First-principles data

With r2SCAN, we obtain for Nb₅In (P4/mmm, No. 123) a unit-cell edge length a of 3.418 angstrom, a cell parameter along the c axis of 9.550 angstrom, a crystallographic density Dx of 8.622 g/cm³, an average nearest-neighbor distance ⟨dNN⟩ of 2.857 angstrom and a minimum interatomic distance of 2.819 angstrom.

With r2SCAN, we obtain for Ca8Rh (Fm-3m) a unit-cell edge length a of 11.21 angstrom, a crystallographic density Dx of 1.997 g/cm³, an average nearest-neighbor distance ⟨dNN⟩ of 3.021 angstrom and a minimum interatomic distance of 2.752 angstrom.

Calculations on HfTaNb (I4mm, No. 107) with r2SCAN yield a unit-cell edge length a of 3.380 angstrom, a cell parameter along the c axis of 10.21 angstrom, a crystallographic density Dx of 12.88 g/cm³, an average nearest-neighbor distance ⟨dNN⟩ of 2.851 angstrom and a minimum interatomic distance of 2.771 angstrom.

Calculations on indium(III) antimonide (InSb) (P4/nmm, No. 129) with PBEsol yield a unit-cell edge length a of 4.811 angstrom, a cell parameter along the c axis of 4.753 angstrom, a crystallographic density Dx of 7.141 g/cm³, an average nearest-neighbor distance ⟨dNN⟩ of 3.005 angstrom and a mean bond length at the Sb site for 4-fold coordination of 3.005 angstrom. Experimentally, InSb (F-43m) has a density of 5.775 g/cm³ (298 K).

Calculations on RhPd₄Zn₅ (P4/mmm, No. 123) with r2SCAN yield a unit-cell edge length a of 3.047 angstrom and a cell parameter along the c axis of 14.82 angstrom.

With r2SCAN, we obtain for TaNbCo2 (P21/m) a unit-cell edge length a of 4.983 angstrom, a b of 3.930 angstrom, a cell parameter along the c axis of 6.056 angstrom, a crystallographic density Dx of 11.51 g/cm³, an average nearest-neighbor distance ⟨dNN⟩ of 2.526 angstrom and a conventional unit cell angle β of 107.7 °.

With r2SCAN, we obtain for Bi₂Si₃O₉ (P6₃/m, No. 176) a unit-cell edge length a of 6.836 angstrom and a cell parameter along the c axis of 9.519 angstrom.

Calculations on Si replacing Ge in Y₂AgGe₂ (P4/mbm, No. 127) (substitution level 1/12) with r2SCAN yield a unit-cell edge length a of 7.114 angstrom, a cell parameter along the c axis of 4.272 angstrom, a mean distance between the dopant and its 9 nearest neighbours of 2.885 angstrom and a change in average atomic volume of -0.323 %.

Calculations on Zr₂PtGa₃ (P6₃/mmc, No. 194) with r2SCAN yield a unit-cell edge length a of 5.288 angstrom and a cell parameter along the c axis of 8.366 angstrom.

Calculations on LiPrO₂ (P2₁/c, No. 14) with PBEsol yield a unit-cell edge length a of 5.741 angstrom, a b of 6.002 angstrom, a cell parameter along the c axis of 5.671 angstrom, a crystallographic density Dx of 6.282 g/cm³, an average nearest-neighbor distance ⟨dNN⟩ of 2.055 angstrom and a conventional unit cell angle β of 103.3 °.

With r2SCAN, we obtain for Li replacing Ca in Ca₂RuH₆ (Fm3̄m, No. 225) (substitution level 1/8) a unit-cell edge length a of 7.172 angstrom, a mean distance between the dopant and its 12 nearest neighbours of 2.562 angstrom and a change in average atomic volume of -0.543 %.

With r2SCAN, we obtain for tungstic oxide (WO₃) (P4̄2₁m, No. 113) a unit-cell edge length a of 7.599 angstrom and a cell parameter along the c axis of 3.884 angstrom.

Calculations on ordered Cd₀.₂₅Zn₀.₇₅O (Pm, No. 6) with r2SCAN yield a unit-cell edge length a of 5.756 angstrom, a b of 3.307 angstrom and a cell parameter along the c axis of 10.76 angstrom.

Calculations on Pb replacing vanadium in vanadium mononitride (VN) (I4₁md, No. 109) (substitution level 1/18) with r2SCAN yield a unit-cell edge length a of 2.708 angstrom, a cell parameter along the c axis of 9.631 angstrom, a mean distance between the dopant and its 6 nearest neighbours of 2.273 angstrom and a change in average atomic volume of 4.120 %.

With r2SCAN, we obtain for Lu replacing Y in YSc₂AlC (P4/mmm, No. 123) (substitution level 1/8) a unit-cell edge length a of 4.539 angstrom, a cell parameter along the c axis of 4.819 angstrom, a mean distance between the dopant and its 2 nearest neighbours of 2.371 angstrom and a change in average atomic volume of -0.501 %.

Calculations on InAl4P2As3 (Imm2) with r2SCAN yield a unit-cell edge length a of 4.012 angstrom, a b of 4.013 angstrom and a cell parameter along the c axis of 28.45 angstrom.

With r2SCAN, we obtain for FeNi₁₄Si (P4/mmm, No. 123) a unit-cell edge length a of 4.939 angstrom and a cell parameter along the c axis of 6.936 angstrom.

With PBEsol, we obtain for MoCS (Cmc2₁, No. 36) a unit-cell edge length a of 3.012 angstrom, a b of 10.09 angstrom, a cell parameter along the c axis of 4.537 angstrom, a crystallographic density Dx of 6.742 g/cm³, an average nearest-neighbor distance ⟨dNN⟩ of 1.880 angstrom and a minimum interatomic distance of 1.731 angstrom.

Calculations on Pb substituting for Ge (site 3 of 3) in K2Cu3Ge5O14 (P-1) (1 in 5) with r2SCAN yield a unit-cell edge length a of 6.338 angstrom, a b of 7.228 angstrom, a cell parameter along the c axis of 7.948 angstrom, a mean distance between the dopant and its 4 nearest neighbours of 2.068 angstrom and a change in average atomic volume of 3.328 %.

With r2SCAN, we obtain for Ti replacing Mo (site 1 of 2) in gamma'-molybdenum monocarbide (substitution level 1/16) a unit-cell edge length a of 2.922 angstrom, a cell parameter along the c axis of 11.34 angstrom, a mean distance between the dopant and its 6 nearest neighbours of 2.221 angstrom and a change in average atomic volume of 0.232 %.

Calculations on W replacing Co in FeSi-type cobalt monosilicide (substitution level 1/16) with r2SCAN yield a unit-cell edge length a of 4.430 angstrom, a mean distance between the dopant and its 13 nearest neighbours of 2.601 angstrom and a change in average atomic volume of 3.227 %.

Calculations on ordered Sc₄.₅Al₁.₅N (P3̄m1, No. 164) with r2SCAN yield a unit-cell edge length a of 6.249 angstrom and a cell parameter along the c axis of 7.671 angstrom.

Calculations on D022 TaPd3 (I4/mmm) with r2SCAN yield a unit-cell edge length a of 3.894 angstrom and a cell parameter along the c axis of 8.009 angstrom. As measured, it has a = 3.89 Å (TiAl3 type (DO22)).

With r2SCAN, we obtain for NbCoAl (I4mm, No. 107) a unit-cell edge length a of 2.899 angstrom and a cell parameter along the c axis of 10.15 angstrom.

Calculations on Sc₃AlO₆ (Cmc2₁, No. 36) with HSE06 yield a unit-cell edge length a of 8.256 angstrom, a b of 10.39 angstrom and a cell parameter along the c axis of 5.055 angstrom.

Calculations on CoNi₃Al₂ (P4mm, No. 99) with PBEsol yield a unit-cell edge length a of 2.792 angstrom and a cell parameter along the c axis of 8.606 angstrom.

Calculations on Li replacing Mg in ScGaMgO₄ (R3m, No. 160) (substitution level 1/4) with r2SCAN yield a unit-cell edge length a of 3.307 angstrom, a cell parameter along the c axis of 24.96 angstrom, a mean distance between the dopant and its 4 nearest neighbours of 1.991 angstrom and a change in average atomic volume of -0.224 %.

With r2SCAN, we obtain for Ge replacing Ag in 3R-silver aluminum oxide (dopant: Ge, 14.3%) a unit-cell edge length a of 2.869 angstrom, a cell parameter along the c axis of 18.48 angstrom, a mean distance between the dopant and its 2 nearest neighbours of 2.131 angstrom and a change in average atomic volume of -0.166 %.

With PBEsol, we obtain for Au replacing Co in CoGaGe (P4/nmm, No. 129) (substitution level 1/8) a unit-cell edge length a of 3.981 angstrom, a cell parameter along the c axis of 5.491 angstrom, a mean distance between the dopant and its 12 nearest neighbours of 2.692 angstrom and a change in average atomic volume of 3.865 %.

With r2SCAN+D3(BJ), we obtain for SbAsTe₃ (C2/m, No. 12) a unit-cell edge length a of 14.73 angstrom, a b of 4.147 angstrom and a cell parameter along the c axis of 10.33 angstrom.

With PBEsol, we obtain for Fe₅Ir (Cmmm, No. 65) a unit-cell edge length a of 4.041 angstrom, a b of 8.642 angstrom, a cell parameter along the c axis of 4.040 angstrom, a crystallographic density Dx of 11.10 g/cm³, an average nearest-neighbor distance ⟨dNN⟩ of 2.461 angstrom and a minimum interatomic distance of 2.442 angstrom.

With r2SCAN, we obtain for Sb substituting for Pb (site 1 of 3) in Pb6S2Se3Te (P-3m1) (1 in 24) a unit-cell edge length a of 4.371 angstrom, a cell parameter along the c axis of 21.35 angstrom, a mean distance between the dopant and its 6 nearest neighbours of 2.915 angstrom and a change in average atomic volume of 0.316 %.